Simulation summary

* cubic GaP(110)/cubic NbRuSb(110) heterointerface: r2SCAN+rVV10 with HSE06 band edges band offset VBM(film) − VBM(substrate) -0.12 eV, band offset CBM(film) − CBM(substrate) 1.10 eV